Compound  Functional  Density of states within about 0.2 eV of the Fermi level [states/eV per atom]  Mean Fermi velocity [10⁵ m/s]
B2 rhodium aluminide  mBEEF  0.245  5.876